{"compound": "Ta2Nb3N5", "space_group": "P-6m2, hexagonal", "method": "SevenNet-l3i5 (machine-learned potential)", "bulk modulus B_0 [GPa]": 337}